Calculated properties

Calculations on a sheet of C (+1.6% biaxial strain in its plane) with PET-OMat-S (machine-learned potential) yield an energy difference ΔE with respect to the unstrained lattice of 16.64 meV/atom and an average in-plane stress σ$_{2D}$ (+ tensile, − compressive) of 6.093 N/m.

Calculations on GeTe$_4$Zr (No. 36) (-3.6% uniaxial strain along [001]) with PET-MAD-S 1.6+D3(BJ) (machine-learned potential) yield an energy difference ΔE with respect to the unstrained lattice of 6.925 meV/atom and a uniaxial stress σ (positive in tension) of -2.108 GPa.

Calculations on zinc-blende CdTe (F-43m) (+0.5% uniaxial strain along [111]) with PET-OMAD-S+D3(BJ) (machine-learned potential) yield an energy difference ΔE with respect to the unstrained lattice of 0.123 meV/atom and a uniaxial stress σ (positive in tension) of 0.234 GPa.

With DFT (LDA), we obtain for Mg$_3$O$_4$Zn (No. 221) (-1.6% biaxial strain in the (001) plane) an energy difference ΔE with respect to the unstrained lattice of 5.101 meV/atom and an average in-plane stress (σ$_{xx}$ + σ$_{yy}$)/2 (tensile > 0) of -5.837 GPa.

Calculations on Mg$_2$O$_8$Ti$_3$ (No. 186) (+1.5% uniaxial strain along [0001]) with rigid-ion Morse (force field) yield an energy difference ΔE with respect to the unstrained lattice of 1.092 meV/atom and a uniaxial stress σ (positive in tension) of 2.108 GPa.

Calculations on Ba2ZrTiO6 (Fm-3m) (-0.5% uniaxial strain along [111]) with CHGNet 0.3.0 (machine-learned potential) yield an energy difference ΔE with respect to the unstrained lattice of 0.203 meV/atom and a uniaxial stress σ (positive in tension) of -0.927 GPa.

Calculations on NbO$_6$Pb$_2$Zr (No. 123) (-1% biaxial strain in the (001) plane) with SevenNet-0 (machine-learned potential) yield an energy difference ΔE with respect to the unstrained lattice of 2.966 meV/atom and an average in-plane stress (σ$_{xx}$ + σ$_{yy}$)/2 (tensile > 0) of -3.363 GPa.

With RPBE+D3, we obtain for GaLuO$_3$ (No. 156) (-2.4% biaxial strain in the (0001) plane) an energy difference ΔE with respect to the unstrained lattice of 14.00 meV/atom and an average in-plane stress (σ$_{xx}$ + σ$_{yy}$)/2 (tensile > 0) of -7.319 GPa.

Calculations on moganite (O$_2$Si) (+1% uniaxial strain along [001]) with non-SCC DFTB (tight binding) yield an energy difference ΔE with respect to the unstrained lattice of 0.197 meV/atom and a uniaxial stress σ (positive in tension) of 0.498 GPa.

Calculations on Al$_5$BN$_6$ (No. 146) (+1% biaxial strain in the (0001) plane) with PET-OMAD-S (machine-learned potential) yield an energy difference ΔE with respect to the unstrained lattice of 2.880 meV/atom and an average in-plane stress (σ$_{xx}$ + σ$_{yy}$)/2 (tensile > 0) of 4.649 GPa.

Calculations on CaO$_5$SiTi (No. 15) (+4.5% biaxial strain in the (100) plane, other dimensions held) with DFT-PBEsol yield an energy difference ΔE with respect to the unstrained lattice of 46.42 meV/atom and an average in-plane stress (σ$_{xx}$ + σ$_{yy}$)/2 (tensile > 0) of 13.30 GPa.

Calculations on Ge$_2$NbSi$_2$Ti (No. 5) (+2.25% shear strain between [100] and [010]) with PET-OMAD-S (machine-learned potential) yield an energy difference ΔE with respect to the unstrained lattice of 2.273 meV/atom and a shear stress σ$_s$ of 2.212 GPa.

Calculations on Ge$_2$N$_4$Si (No. 122) (+2% biaxial strain in the (001) plane) with DFT-PBE yield an energy difference ΔE with respect to the unstrained lattice of 7.722 meV/atom and an average in-plane stress (σ$_{xx}$ + σ$_{yy}$)/2 (tensile > 0) of 5.692 GPa.

Calculations on CN$_3$Ti$_4$ (No. 12) (+2.4% biaxial strain in the (001) plane, other dimensions held) with GFN1-xTB (tight binding) yield an energy difference ΔE with respect to the unstrained lattice of 19.05 meV/atom and an average in-plane stress (σ$_{xx}$ + σ$_{yy}$)/2 (tensile > 0) of 11.85 GPa.

Calculations on GeHf$_2$ (No. 140) (+2% biaxial strain in the (001) plane, other dimensions held) with MACE-MPA-0 (machine-learned potential) yield an energy difference ΔE with respect to the unstrained lattice of 15.50 meV/atom and an average in-plane stress (σ$_{xx}$ + σ$_{yy}$)/2 (tensile > 0) of 6.107 GPa.

With r2SCAN+D3(BJ), we obtain for AlN$_2$Sc (No. 123) (+1.6% biaxial strain in the (100) plane) an energy difference ΔE with respect to the unstrained lattice of 8.785 meV/atom and an average in-plane stress (σ$_{xx}$ + σ$_{yy}$)/2 (tensile > 0) of 8.671 GPa.